polar orthorhombic hafnium oxide (space group Pca2₁), Al_Hf-F_O associate, charge -1, spin 1/2, on the O site with 3 Hf at a mean 2.10 Å, about C1 symmetry, nucleus: Hf with 7 O at 2.04 to 2.27 Å, 5.94 Å from the atom with the most spin | r2SCAN on HSE06 geometries (remark: this charge is never the stable one; the electron may be partly the host's own) | local spin population from Voronoi analysis: 0.004 electrons
restructured amorphous SiO₂ surface bearing OH groups following uptake of 5.5 HCl per nm², removal of one surface atom as SiCl4(g), 1.45 nm^2 surface supercell | rev-vdW-DF2//r2SCAN+rVV10 (remark: not checked against measurements; a rebuilt layer, which a real surface needn't reach; an upper bound; one patch of a glass that a learned potential made) | ΔE_removal at the most favorable site found, with any ligands drawn from the surface: 1.69 eV
SiO₂/Si₀.₇₅Ge₀.₂₅(110) strained to Si, O atom (bonded to 2 Si at 1.61 to 1.65 Å with an angle of 138°; 3.3 Å from the defect's centre; 0.4 Å into the amorphous SiO2 from the interface) at a Si dangling bond (backed by three Si, a centre of the Pb family) (charge 0; spin moment 1 μB; 1.0 Å into the Si0.75Ge0.25 from the interface) in a stack | r2SCAN ΔSCF on HSE06 geometries (remark: atoms' shifts narrowly missed their lab check; one small model of the interface; the mean of any spin-split line) | O 1s CLS vs. mean BE inside defect-free a-SiO₂: -1.01 eV
argutite (germanium dioxide), diffusion of interstitial gold, path: the lowest for long-range travel along one line, charge +3 | GGA-PBEsol (remark: not checked against measurements) | lowest eigenvalue of the saddle-point elastic dipole tensor relative to the orientation-averaged ground state (positive for lattice expansion): -24.1 eV | middle principal value of the elastic dipole difference between the transition state and the orientational average of the ground state, positive for expansion: 8.2 eV | maximum eigenvalue of the elastic dipole difference P_saddle − ⟨Pgs⟩, with ⟨ ⟩ the average over orientations (positive = expansive): 8.2 eV
the reaction Pt(CH3)2(CO)2(g) + 5/3 O3(g) → Pt(s) + 2/3 CO2(g) + 2 CO(g) + 5/3 O2(g) + 4/3 CH4(g) + 1/3 H2O(g) | ωB97M(2) with measured sublimation enthalpies (remark: the same calculation in ωB97M-V missed its lab check) | reaction enthalpy ΔH at T = 298 K: -7.36 eV
F-covered HfN(100) at a coverage of 1.2 F atoms/nm², starting from the clean surface, removal of one surface atom as HfF(g), 0.81 nm^2 surface supercell | RPBE//r2SCAN+rVV10 (remark: not checked against measurements; an upper bound) | ΔE_removal at the most favorable site found, with any ligands drawn from the surface: 6.77 eV
IGZO (space group P2/m), W_In-v_In associate, Ga and Zn ordered in rows, charge -1, spin 1/2, on the In site with 6 O at a mean 2.19 Å and the In site with 6 O at a mean 2.19 Å, about C1 symmetry, nucleus: In with 6 O at 2.15 to 2.25 Å, 3.35 Å from the atom with the most spin | DD-PBE0 on HSE06 geometries (remark: sensitive to the k-mesh; the isotropic part lacks core polarization) | Fermi contact hyperfine parameter a of ¹¹⁵In: 376 MHz | b(¹¹⁵In) (A∥ = a + 2b): 4.52 MHz
4H-silicon carbide, Al_Si-Si_C associate, on the quasi-cubic site of C and the quasi-cubic site of Si, net spin 1 μB at charge 0 and 0 μB at charge -1 | r2SCAN meta-GGA (remark: the pair isn't bound at some charges; such values missed their lab check) | emission FWHM at 0 K for electron capture in charge state 0: 0.39 eV | spectral width of the emission at T = 0 K (h⁺ capture, initial q = -1): 0.36 eV
gas-phase dissociative ionization e⁻ + Y(OH)(OiPr)2 → Y(OiPr)2⁺ + OH + 2 e⁻ | PBE0-D3(BJ)//ωB97X-D3(BJ) (remark: not checked against measurements) | minimum energy thermochemically required for the reaction at 0 K: 10.37 eV
diamond-cubic germanium, B_Ge-Sb_Ge associate, at the measured lattice, charge 0, C3v symmetry, local vibrational mode: the highest of 2, 2-fold degenerate | GGA-PBEsol | vibrational wavenumber in the harmonic approximation using a cell with 64 sites and a single k point: 561 cm⁻¹
wurtzite GaN (space group P63mc), Os on Ga's site, charge +3, spin 1, about C3v symmetry, nucleus: Ga with 4 N at 1.91 to 2.07 Å, 3.27 Å from the atom with the most spin, mean of 6 alike | HSE06 hybrid DFT | CQ(⁶⁹Ga): 42.8 MHz | EFG asymmetry parameter η: 0.15 | local spin population from Voronoi analysis: 0.013 electrons | local s-channel spin population (PAW-sphere projection): 0.002 electrons | p contribution to the site's PAW-sphere spin magnetisation: 0.010 electrons | d contribution to the site's PAW-sphere spin magnetisation: 0.002 electrons
CHCHCHC adsorbed on η2-CuAl(001) terminated by Al and Cu (axes b < c < a) | optB88-vdW//rev-vdW-DF2 (remark: the same calculation in rev-vdW-DF2 missed its lab check) | ΔE_form (ref. CH₄(g) and H₂(g)): 5.02 eV
hydroxylated (0001) surface of α-Al₂O₃ at a bridging OH coverage of 15.3 nm⁻², band of the Si-N stretch of N bonded to two C and Si (one mode per cell) at the reacting site before the step O-H* + O-SiMe2(NMe2)* → (O)2SiMe2* + HNMe2 (earlier: SiMe2(NMe2)2 binds at O-H and loses NMe2 as HNMe2), supercell cross-section 1.4 nm² | r2SCAN+rVV10 (remark: less sure, as it couples to atoms that were held) | assigned motion's contribution to the vibrational band: 28 %
isolated Ge adatom on clean β-Mo₂N(001) | RPBE (remark: the same calculation in r2SCAN+rVV10 missed its lab check on barriers) | Ea for hopping along the fast-diffusion direction: 1.171 eV
bimolecular gas-phase exchange GaH₂(C₂H₅) + AlH₃ → GaH₃ + AlH₂(C₂H₅) | PBE0-D3(BJ)//ωB97X-D3(BJ) (remark: not checked against measurements) | ΔrH(298 K): -8.4 kJ/mol
tantalum hemicarbide (space group P3̄m1), Sn_Ta, rich limits from the elemental reference phases or the onset of spontaneous vacancy formation, neglecting secondary compound phases | r2SCAN meta-GGA (remark: not checked against measurements) | defect formation energy of dissolved Sn, Ta-rich chemical potentials, bulk Sn reference: 3.38 eV | defect formation energy of dissolved Sn, C-rich chemical potentials, bulk Sn reference: 2.29 eV